Simulation summary

Crystal & Symmetry & Functional & V/N [Å^3/atom] \\
\hline
NbLiF6 & R-3 & r2SCAN & 13.3 \\
Mg2Ge3O6(OH)4 & P1 & r2SCAN & 8.2 \\